First-principles data

PBEsol on HSE06 geometries predicts that Si(Hf)-V(O) in HfO2 (hafnia) (space group Pca21) (charge -1, spin 1/2, on the O site with 3 Hf at a mean 2.10 Å, about C1 symmetry, nucleus: O with 3 Hf at 2.08 to 2.12 Å, 2.73 Å from the atom with the most spin) (remark: the electron may be partly the host's own) has an isotropic hyperfine interaction with the oxygen-17 nucleus of -26.2 MHz, an anisotropic ¹⁷O hyperfine coupling constant b (A∥ = a + 2b) of -3.47 MHz, an electric quadrupole interaction constant eQV_zz/h of O-17 of -1.28 MHz and a Voronoi spin population of the atom of 0.035 electrons.